compound & system & functional & remark & minimum Al(molecule)–H(inhibitor) distance [Å] & z(Al, precursor) − z(top heavy atom, undisturbed layer) [Å] & Bader net charge of the adsorbate [e] \\
\hline
bare TiN(100) & hydridodimethylaluminium adsorbed on a full inhibitor layer of butanethiol (bound by BuSH → C4H9S* + ½ H2; 5.6 per nm²), 1.78 nm² cell & r2SCAN+rVV10 & its electronic state is in doubt; the reference layer relaxed to a lower form & 2.28 & 2.6 & 0.01 \\
clean molybdenum (110) surface & triisobutylaluminium adsorbed on a full inhibitor layer of (dimethylamino)trimethylsilane (bound by SiMe3(NMe2) → SiC5H14N* + ½ H2; 2.0 per nm²), 1.54 nm² cell & r2SCAN+rVV10 & - & 2.77 & 1.5 & -0.01 \\